First-principles data

formula & space group & system & method & remark & result & experiment \\
\hline
PSe5Zr4 & C2/m, No. 12 & - & PBEsol & - & electronic density of states near the Fermi level (within about 0.2 eV) 0.339 states/eV per atom; isotropic shear modulus μ (Hill approximation) 44.28 GPa; Young's modulus E in the Hill approximation 109.2 GPa; Voigt-Reuss-Hill Poisson ratio ν_VRH 0.233; longitudinal sound velocity v_l (polycrystalline) 4.635 km/s; polycrystalline transverse sound velocity 2.736 km/s & - \\
AgSbSn & R-3m & - & LDA & doubtful & electronic density of states near the Fermi level (within about 0.2 eV) 0.282 states/eV per atom & - \\
HgPb3Se2Te2 & Cmmm, No. 65 & (010)-plane biaxial strain: +2.4% & vdW-DF2 & doubtful & elastic strain energy 10.03 meV atom⁻¹ & - \\
F2Pd & Fm-3m, No. 225 & - & LDA & - & electronic density of states near the Fermi level (within about 0.2 eV) 1.708 states/eV per atom; mean Fermi speed 1.846 10⁵ m/s; total energy with respect to the rutile-type structure 198.0 meV atom⁻¹ & - \\
As3Ga6P2Sb & Cm, No. 8 & - & TASK & - & median optical transition energy 4.237 eV & - \\
Cd2Cs2Cu2SSe3 & Cm, No. 8 & +2.25% [100] uniaxial strain, lateral dimensions fixed & r2SCAN & - & m_e* 0.31 m₀ & - \\
Au3Ti2 & Cmcm, No. 63 & - & PBEsol & - & atomic volume 16.4 Å^3/atom & - \\
C6H5NS3 & P21/m & at 1 GPa & HSE06+D3(BJ) & - & calculated band-gap energy 1.83 eV & - \\
Hf3TaS2Te5Se & Pm & +1.5% biaxial strain in the (010) plane & rVV10 & - & electronic density of states near the Fermi level (within about 0.4 eV) 0.411 states/eV per atom; elastic strain energy 2.553 meV atom⁻¹; mean in-plane stress σ_∥ (positive = tensile) 0.949 GPa & - \\
U3Si & I4/mmm & started as Fmmm & HSE06 & - & calculated band-gap energy 0.00 eV & U3Si (phase not stated): band gap 0 eV (metallic, no gap) \\
Fr2NaLiS2 & P-4m2 & - & PBEsol & - & harmonic mean of the directional hole effective masses 1.244 m₀; isotropic shear modulus μ (Hill approximation) 12.17 GPa; Young's modulus E in the Hill approximation 31.01 GPa; second-order elastic constant C11 40.39 GPa; second-order elastic constant C12 14.97 GPa & - \\
MgMnW2O8 & P2 & spins parallel & TASK & - & max. atomic spin moment m_s 4.522 Bohr magnetons & - \\